[r²SCAN+U] MgFeGeO4 [Imma]: bulk modulus B = 181 GPa
[r²SCAN shifted to the HSE06 gap] K3CrRh2Se6 [C2/m]: computed onset–gap separation (E_onset − E_gap) = 0.28 eV, energy at which direct absorption first reaches 10 per micrometre = 2.31 eV, direct absorption coefficient at 589 nm = 0.082 per μm, ideal solar cell efficiency for a 0.5 μm thick absorber with direct absorption only = 16.3 %
[r²SCAN] AuPtSc2 [Pmc21]: reflectivity (450 nm) = 43 %, reflectivity (550 nm) = 48 %, reflectivity (633 nm) = 48 %, reflectivity (650 nm) = 48 %
[r²SCAN] IrZr3Sc3Te2 [P-62m]: reflectivity (450 nm) = 47 %, reflectivity (550 nm) = 54 %, reflectivity (633 nm) = 56 %, reflectivity (650 nm) = 56 %
[r²SCAN+rVV10] SrSn2Br6·5H2O [C2/c]: rigidity modulus = 8.8 GPa, modulus of elasticity = 22.8 GPa, Poisson's ratio σ = 0.30, volumetric mass density = 3.76 g/cc, bulk modulus −V(∂P/∂V) = 18.8 GPa, universal elastic anisotropy index = 0.47
[r²SCAN] Sc3Ir3Ge2Si [P-62m]: computed energy band gap = 0.0 eV
[r²SCAN] Al2IrBa [Cmcm]: 11 component of the elastic stiffness tensor in Voigt notation = 164 GPa, 12 component of the elastic stiffness tensor in Voigt notation = 23.4 GPa, 13 component of the elastic stiffness tensor in Voigt notation = 53.1 GPa, 22 component of the elastic stiffness tensor in Voigt notation = 88.5 GPa, 23 component of the elastic stiffness tensor in Voigt notation = 38.2 GPa, 33 component of the elastic stiffness tensor in Voigt notation = 121 GPa
[r²SCAN+rVV10 shifted to the HSE06 gap] ZrSiTe4 [Cmc21]: computed onset–gap separation (E_onset − E_gap) = 0.39 eV, energy at which direct absorption first reaches 10 per micrometre = 1.61 eV, direct absorption coefficient at 589 nm = 18 per μm, ideal solar cell efficiency for a 0.5 μm thick absorber with direct absorption only = 20.0 %